| Compound | System | Functional | Remark | Energy of reactive adsorption from the gas phase, negative for exothermic adsorption [eV] |
|---|---|---|---|---|
| O3 on the clean WC(0001) surface, W-terminated | coverage 1.14 per nm², reacted: split into 3 × O (on W), 2 O-O bonds opened | r2SCAN+rVV10 | this method missed its lab check | -16.59 |
| O3 adsorbed on bare tetragonal W2N(001), of the β-Mo2N type | coverage 0.68 per nm², reacted: split into 3 × O (on W), 2 O-O bonds opened | r2SCAN+rVV10 | this method missed its lab check; the surface is metastable, as it has a lower form; other products may be lower | -13.57 |
| C2H4 adsorbed on Ge(100)-(2×1) with one OH and one H per dimer, all OH on the same side of the row | coverage 0.78 per nm², reacted: 2 of its C on 1 Ge, inserted into a surface bond, and in the surface 1 Ge-Ge bond opened | rev-vdW-DF2//r2SCAN+rVV10 | not checked against measurements; other products may be lower | -0.81 |
| GaEt3 adsorbed on bare GaAs(110) | coverage 0.74 per nm², reacted: split into GaC4H10 (on As) and C2H5 (on Ga), 1 Ga-C bond opened | ωB97M-V//r2SCAN+rVV10 | the same calculation in r2SCAN+rVV10 missed its lab check; other products may be lower | -1.71 |
| Hf(NMe2)4 adsorbed on AlN(10-10), with one OH on each top Al and one H on each top N | coverage 1.08 per nm², reacted: split into HfC6H18N3 (on O) and C2H7N (with H from the surface, unbound), 1 Hf-N bond opened | rev-vdW-DF2//r2SCAN+rVV10 | not checked against measurements; the surface is metastable, as it has a lower form; other products may be lower | -2.14 |
| XeF2 on aminated monoclinic HfO2(001) bearing 3.8 nm⁻² bridging NH2 and 3.8 nm⁻² bridging OH | coverage 0.95 per nm², reacted: split into Xe (unbound) and 2 × F (on Hf), 2 Xe-F bonds opened | r2SCAN+rVV10 | not checked against measurements; the surface is metastable, as it has a lower form; other products may be lower | -3.44 |
| EtSH adsorbed on bare Si(111), with adatoms and rest atoms (2×2) | coverage 0.65 per nm², reacted: split into C2H5S (on Si) and H (on Si), 1 S-H bond opened | RPBE-D3//r2SCAN+rVV10 | the same calculation in r2SCAN+rVV10 missed its lab check; other products may be lower | -2.15 |
| SiH2I2 on the pristine bixbyite In2O3 (111) surface | coverage 0.56 per nm², reacted: split into SiH2I (on O) and I (on In), 1 I-Si bond opened | RPBE-D3//r2SCAN+rVV10 | not checked against measurements; other products may be lower | -3.12 |
| CF adsorbate on a clean TiO2(101) substrate (anatase phase) | coverage 0.86 per nm², reacted: split into CO (with O from the surface, on Ti) and F (on Ti), 1 C-F bond opened | r2SCAN+rVV10 | not checked against measurements; electrons probably enter the slab's conduction band, so it's sensitive to the cell and method; other products may be lower | -4.44 |
| HCOOH adsorbed on bare hexagonal La2O3(0001) | coverage 0.83 per nm², reacted: split into CHO2 (on La) and H (on O), 1 O-H bond opened | HSE06-D3//r2SCAN+rVV10 | other products may be lower | -2.00 |
| BCl3 adsorbed on GaN(10-10), with one F on each top Ga and one H on each top N | coverage 1.01 per nm², reacted: split into BFCl2 (with F from the surface, unbound) and Cl (on Ga), 1 B-Cl bond opened | RPBE-D3//r2SCAN+rVV10 | not checked against measurements; other products may be lower | -1.22 |
| MeCpPtMe3/Ta(110), bare surface | coverage 0.81 per nm², reacted: split into PtC8H13 (on Ta) and CH3 (on Ta), 4 Pt-C bonds opened | r2SCAN+rVV10 | this method missed its lab check; other products may be lower | -5.96 |